Simulation summary

Crystal	System	Functional	Remark	Result
180°-twisted (antiparallel) PtS2 bilayer whose stacking slides from AbC AcB to AbC BaC	under a normal load of 4 GPa, stacking sequence read from the bottom, uppercase = anion	r2SCAN+rVV10	not checked against measurements	lattice constant a (taken from the isolated layer and kept fixed) 3.527 Å; change in the electrostatic potential jump, upper minus lower vacuum -320.4 mV; reversible 2D polarisation P⊥ (half the absolute change in perpendicular dipole moment per unit area) 1.418 pC/m; energy barrier for interlayer sliding 53.94 meV per unit cell; interlayer slip barrier per unit interface area 5.006 meV Å⁻²; maximum lateral force per unit area during interlayer sliding 1227 MPa
5-layer stack of WSe2 in AbA BaB CbC BaB AbA stacking	stacking written from the bottom layer up, anion sites capitalized	DFT-LDA	not checked against measurements	lattice constant a (taken from the isolated layer and kept fixed) 3.252 Å; change in electrostatic potential from the bottom vacuum to the top vacuum 0.0 mV; perpendicular 2D polarization P⊥ (positive from bottom to top) 0.000 pC/m
5-layer stack of WS2 in AbA BcB CaC AbA CaC stacking	stacking written from the bottom layer up, anion sites capitalized	optB86b-vdW	not checked against measurements	lattice constant a (taken from the isolated layer and kept fixed) 3.168 Å; interlayer binding energy per interface 25.10 meV Å⁻²; change in electrostatic potential from the bottom vacuum to the top vacuum -115.3 mV; perpendicular 2D polarization P⊥ (positive from bottom to top) -1.021 pC/m
single-layer In2S3 with an α-In2Se3-type structure	ε_biaxial = -4%, optimised from a polar initial guess, 4-coordinated metal side down and 6-coordinated side up	r2SCAN+rVV10	not checked against measurements; another form is lower than the polar one	lattice parameter 3.715 Å; distance between the top and bottom atomic planes 6.57 Å; height of the middle anion above the metals' mean 0.352 Å; perpendicular 2D polarization P⊥ (positive from bottom to top) -14.97 pC/m; voltage of the top-side vacuum with respect to the bottom-side vacuum -1.690 V; mean in-plane 2D stress (positive if tensile) -5.62 N/m
bilayer of MoSSe (Se-Mo-S from the bottom) on MoSe2 sliding from AbA BcB to AbA CaC stacking	stacking sequence read from the bottom up, capital letters denote anions, lattice-matched by strain	rev-vdW-DF2	not checked against measurements	lattice parameter 3.259 Å; change in the electrostatic potential jump, upper minus lower vacuum 94.7 mV; reversible 2D polarisation P⊥ (half the absolute change in perpendicular dipole moment per unit area) 0.419 pC/m
4-layer stack of H-MoTe2 in AbA BaB AbA BaB stacking	stacking written from the bottom layer up, anion sites capitalized	r2SCAN+rVV10	-	lattice constant a (taken from the isolated layer and kept fixed) 3.536 Å
a stack of MoS2, MoS2 and WS2 (bottom to top) in AbA BcB CbC stacking	sites lettered from the bottom, anions in capitals, strained to a common lattice	r2SCAN+rVV10	not checked against measurements	lattice parameter 3.172 Å; biaxial strain in the MoS2 layer 0.02 %; biaxial strain in the WS2 layer -0.04 %; interlayer binding energy per interface 22.13 meV Å⁻²; change in electrostatic potential from the bottom vacuum to the top vacuum -24.3 mV; perpendicular 2D polarization P⊥ (positive from bottom to top) -0.215 pC/m
AbA CaC AcA configuration of a WSe2/MoSe2/WSe2 heterostack (bottom → top)	stacking sequence read from the bottom up, capital letters denote anions, lattice-matched by strain	DFT-LDA	not checked against measurements	lattice parameter 3.250 Å; change in electrostatic potential from the bottom vacuum to the top vacuum 67.0 mV; perpendicular 2D polarization P⊥ (positive from bottom to top) 0.593 pC/m
4-layer MoS2 with AbA CaC AbA BcB stacking	stacking written from the bottom layer up, anion sites capitalized	r2SCAN+rVV10	-	lattice constant a (taken from the isolated layer and kept fixed) 3.171 Å; change in electrostatic potential from the bottom vacuum to the top vacuum -55.8 mV; perpendicular 2D polarization P⊥ (positive from bottom to top) -0.494 pC/m
bilayer of MoSSe (S-Mo-Se from the bottom) on WSe2 sliding from AbA BcB to AbA CaC stacking	stacking sequence read from the bottom up, capital letters denote anions, lattice-matched by strain	DFT-LDA	not checked against measurements	lattice parameter 3.216 Å; change in the electrostatic potential jump, upper minus lower vacuum 172.8 mV; reversible 2D polarisation P⊥ (half the absolute change in perpendicular dipole moment per unit area) 0.765 pC/m; sliding barrier (out of AbA BcB stacking) 26.64 meV per unit cell; sliding barrier per area (out of AbA BcB stacking) 2.974 meV/Å²; interlayer sliding barrier starting from the AbA CaC configuration 14.83 meV per unit cell
parallel bilayer of WSi2N4 sliding from AbBcBbA BcCaCcB to AbBcBbA CaAbAaC stacking	stacking written from the bottom layer up, anion sites capitalized	optB86b-vdW	not checked against measurements	lattice constant a (taken from the isolated layer and kept fixed) 2.908 Å; change in the electrostatic potential jump, upper minus lower vacuum -282.0 mV; reversible 2D polarisation P⊥ (half the absolute change in perpendicular dipole moment per unit area) 1.249 pC/m; 2D elastic stiffness c11 (single layer) 559.0 N/m; 2D elastic stiffness c12 (single layer) 156.9 N/m
bilayer of PtSSe (S-Pt-Se from the bottom) on H-MoTe2 sliding from AbA BcA to AbA CaB stacking	stacking sequence read from the bottom up, capital letters denote anions, lattice-matched by strain	r2SCAN+rVV10	not checked against measurements	lattice parameter 3.571 Å; biaxial strain of the H-MoTe2 layer 0.99 %; biaxial strain of the PtSSe (S-Pt-Se from the bottom) layer -0.98 %; magnitude of the electrostatic potential step across a lone PtSSe layer on this lattice 0.736 V; change in the electrostatic potential jump, upper minus lower vacuum 174.7 mV; reversible 2D polarisation P⊥ (half the absolute change in perpendicular dipole moment per unit area) 0.773 pC/m
an α-In2Se3-type monolayer of In2Se3	at +2% biaxial strain, relaxed from a polar start, fourfold metal below and sixfold above	r2SCAN+rVV10	not checked against measurements	lattice parameter 4.112 Å; distance between the top and bottom atomic planes 6.65 Å; height of the middle anion above the metals' mean 0.426 Å; perpendicular 2D polarization P⊥ (positive from bottom to top) -11.71 pC/m; voltage of the top-side vacuum with respect to the bottom-side vacuum -1.323 V; mean in-plane 2D stress (positive if tensile) 1.94 N/m
5-layer stack of BN in Ab Ca Ab Ca Ab stacking	stacking written from the bottom layer up, anion sites capitalized	r2SCAN+rVV10	-	lattice constant a (taken from the isolated layer and kept fixed) 2.498 Å; change in electrostatic potential from the bottom vacuum to the top vacuum 0.0 mV; perpendicular 2D polarization P⊥ (positive from bottom to top) 0.000 pC/m
stack of α-In2Se3-type Ga2Se3 (fourfold side up), α-In2Se3-type Ga2Se3 (fourfold side down) and α-In2Se3-type Ga2Se3 (fourfold side down) (bottom to top) in AcBbA BcCaB CaAbC stacking	stacking written from the bottom layer up, anion sites capitalized	r2SCAN+rVV10	not checked against measurements	lattice constant a (taken from the isolated layer and kept fixed) 3.776 Å; magnitude of the electrostatic potential step across a lone α-In2Se3-type Ga2Se3 layer on this lattice 1.285 V
3-layer stack of InSe in AbbA BaaB AbbA stacking	stacking written from the bottom layer up, anion sites capitalized	r2SCAN+rVV10	-	lattice constant a (taken from the isolated layer and kept fixed) 4.005 Å